Calculated properties

[PBEsol] β-Si3N4(0001) (NH2: 6.0 nm⁻², NH: 6.0 nm⁻²), band of the rock of NH2 bonded to Hf and Si (mixed with the Si-N stretch of NH2 bonded to Hf and Si; one mode per cell) at the reacting site before the step N-HfCl2(NH2)* + NH3 → N-HfCl(NH2)2* + HCl (earlier: HfCl4 binds at N-H and loses Cl as HCl, then NH3 replaces the grafted group's Cl with NH2, releasing HCl), lateral cell size 1.5 nm² (remark: such values missed their lab check in r2SCAN+rVV10): wave number (harmonic) = 816 1/cm
[ωB97X-D3(BJ)] gas-phase protolysis Sc(Me-amd)3 + HI → Sc(Me-amd)2I + HMe-amd, HMe-amd: N,N'-dimethylacetamidine, Me-amd: N,N'-dimethylacetamidinate: Sc–N interatomic distance for the bond that reacts in the first reactant = 2.18 angstrom, Sc–N Mayer bond order in the first reactant (reacting bond) = 0.99, first reactant's Hirshfeld charge on scandium = 0.50 e, length of the hydrogen–iodine bond that reacts in the second reactant = 1.61 angstrom, MBO(H–I) for the reacting bond in the second reactant = 0.99
[HISS] 2H-tungsten(IV) selenide (P6_3/mmc), Se vacancy defect, spin magnetic moments of 0 and 1 μB in charge states 0 and -1, respectively (remark: such values missed their lab check): lattice relaxation energy in charge state 0, starting from the relaxed structure of charge state -1 = 0.12 eV, S_HR in charge state 0, from the geometry of charge state -1 = 8.4, 1D effective phonon energy ħΩ, charge 0, 0/-1 CCD = 14 meV, lattice relaxation energy in charge state -1, starting from the relaxed structure of charge state 0 = 0.13 eV, S_HR in charge state -1, from the geometry of charge state 0 = 9.0, 1D effective phonon energy ħΩ, charge -1, 0/-1 CCD = 14 meV
[PBE0-D3(BJ)//ωB97X-D3(BJ)] gas-phase ligand exchange Ru(acac)2(CO)2 + SiH(CH3)3 → RuH(acac)(CO)2 + Si(CH3)3(OC(CH3)(CHC(CH3)(O))), acac: acetylacetonate (remark: not checked against measurements; part of the path wasn't followed, so the barrier may be higher): activation enthalpy at 298 K relative to the separated reactants on the singlet surface = 69.5 kJ mol⁻¹
[rev-vdW-DF2] CH3CO(ads) → CH3(ads) + CO(ads) on Ir(100): C–C distance at the transition state (breaking bond) = 1.93 angstrom, abs(ν_imag) at the TS, rigid slab = 411 1/cm, Q_ads^TS (Bader, net) = -0.50 e, zero-point vibrational energy correction to the forward reaction barrier = -0.08 eV
[r2SCAN] O₂Si-back-bonded Si dangling bond near the SiO2/Si(001) interface of model 2, 0.9 Å into the amorphous SiO2 from interface 1, total charge +1, reaction: Si-H → H in one of that atom's back bonds (remark: one path at one site in one model; the bonds that change differ from those named; only H's modes are counted; the same calculation in HSE06 missed its lab check): ZPE correction to the forward barrier (H) = -0.052 eV, ΔE_ZPE‡ (forward, D) = -0.037 eV, zero-point contribution to the barrier of the back reaction with hydrogen = -0.022 eV, ZPVE correction to the reverse reaction barrier with D = -0.015 eV, ZPE correction to the reaction energy (H) = -0.030 eV, reaction ZPE change, products minus reactants, with D = -0.021 eV
[rev-vdW-DF2] reaction TaH3Cp2(g) + 2 SiH4(g) → TaSi2(s) + 2 CpH(g) + 9/2 H2(g) (remark: this method missed its lab check, putting depositions too far uphill): ΔE_elec of reaction = -0.67 eV, Δ_rG at 200 °C, p_i = 1 bar for every gas = -2.81 eV, Δ_rG at 300 °C, p_i = 1 bar for every gas = -3.24 eV, Δ_rG at 400 °C, p_i = 1 bar for every gas = -3.67 eV
[HSE06] HfSiO4 (I41/amd), Al on Si's site next to P on Si's site, in its lowest form at each charge (remark: the supercell may bias an open shell's anisotropy; not checked against measurements): lowest principal value of the defect elastic dipole, q = +1, Fermi energy at the valence-band maximum (expansion positive) = 1.5 eV, middle principal elastic dipole moment at charge +1, Fermi level at VBM (sign convention: positive expands the crystal) = 6.0 eV, largest elastic dipole eigenvalue at charge +1, Fermi energy at the valence-band maximum (positive if the lattice expands) = 8.6 eV